crystal, space group, case, functional, remark, result
monoclinic ZrO2, P21/c, "Ga on Zr's site next to N on O's site, charge +1, spin 1/2, on the O site with 3 Zr at a mean 2.09 Å, about C1 symmetry, nucleus: Zr with 7 O at 2.02 to 2.37 Å, 3.29 Å from the atom with the most spin", PBEsol on HSE06 geometries, this charge is never the stable one; the isotropic part is numerically unsure by about 3 MHz; the isotropic part lacks core polarization, isotropic ⁹¹Zr hyperfine coupling a -8.84 MHz
"β-Si3N4(0001) with F and NH coverages of 6.0 and 6.0 nm⁻², respectively", -, "ligand transfer F* + In(CH3)3 → CH3* + InF(CH3)2, which hands CH3 to a top Si atom (originally bonded to 3 N and 1 F), simulation cell with a 1.50 nm² cross-section parallel to the surface", r²SCAN+rVV10, not checked against measurements, "adsorption energy before reaction (negative if bound) -0.58 eV; reaction energy (from the separated reactants to the separated products) 0.41 eV; reaction energy (from the separated reactants to the adsorbed products, before desorption) -0.42 eV; desorption energy of the gaseous product 0.83 eV"
the reaction CH3CH2OH* → CH3CHOH* + H* on Rh(111) precovered with 9.9 F per nm², -, 1.01 nm² cell, harmonic transition-state theory on RPBE//rev-vdW-DF2, any barrier to entering the layer is left out, "log10 of the reaction probability per collision from the gas (300 °C, if the layer doesn't block it) -9.5"
Mo, Im-3m, "pair of substitutional Ti and S atoms on the Mo sublattice, 108-site supercell, pair separation 4.30 Å, lattice-site separation 4.46 Å, 2 common host neighbors", PBEsol on rescaled r²SCAN geometries, the same calculation in r2SCAN missed its lab check on indium's pairs in Cu and Ag, binding energy (positive if they attract) -0.013 eV